DFT results

formula, case, functional, remark, result
SiBr4 adsorbed on amorphous Al2O3 with 7.2 OH per nm², "coverage 0.90 per nm², intact", rev-vdW-DF2//r2SCAN+rVV10, "not checked against measurements; one small patch, and a learned potential made the glass; the surface is metastable, as it has a lower form; at best metastable, as a reacted form is lower in r2SCAN+rVV10", binding energy to the surface (negative if bound) -0.81 eV
EtOH adsorbed on bare monoclinic HfO2(001), "molecular adsorption, coverage 0.95 nm⁻²", HSE06-D3//r2SCAN+rVV10, "the surface is metastable, as it has a lower form; at best metastable, as a reacted form is lower in r2SCAN+rVV10", binding energy to the surface (negative if bound) -1.77 eV
Ni(iPr-dad)2 adsorbed on Ni(111), "iPr-dad: 1,4-diisopropyl-1,4-diazabutadiene", r2SCAN+rVV10//rev-vdW-DF2, the same calculation in rev-vdW-DF2 missed its lab check, "ΔE_ads (negative for stable adsorption) -2.86 eV; energy of formation from Ni(s), CH4(g), NH3(g) and H2(g) 15.02 eV"
CH3-precovered Ru(0001) (6.9 CH3 per nm²) with adsorbed CH4, surface cell area 1.02 nm², optB88-vdW//rev-vdW-DF2, the same calculation in rev-vdW-DF2 missed its lab check on clean surfaces, ΔE_ads (negative for stable adsorption) -0.26 eV; adsorption energy relative to that on the clean surface (positive = destabilized) -0.10 eV
"hexafluoroacetylacetone (enol) adsorbed on Si0.5Ge0.5(100)-(2×1), with one Cl on each dimer atom", "molecular adsorption, coverage 0.82 nm⁻²", rev-vdW-DF2//r2SCAN+rVV10, not checked against measurements; one random arrangement of the alloy, binding energy to the surface (negative if bound) -0.35 eV
Si(CH3)3(OC(CH3)(CHC(CH3)(O)))* on Mo(110), -, RPBE//rev-vdW-DF2, the same calculation in rev-vdW-DF2 missed its lab check, ΔE_ads (negative for stable adsorption) -0.72 eV; ΔEf [CH4(g)/H2O(g)/SiH4(g)/H2(g) reference] 6.35 eV
"hexafluoroacetylacetone (enol) adsorbed on Si(100)-(2×1), with one OH and one H on each dimer, and every OH on the same side of the row", "molecular adsorption, coverage 0.85 nm⁻²", RPBE-D3//r2SCAN+rVV10, "not checked against measurements; at best metastable, as a reacted form is lower in r2SCAN+rVV10", binding energy to the surface (negative if bound) -0.50 eV
BF3 adsorbed on a freestanding MoS2 monolayer with one S vacancy per 16 top-layer S sites, "molecular adsorption, coverage 0.72 nm⁻²", r2SCAN+rVV10, not checked against measurements, binding energy to the surface (negative if bound) -0.26 eV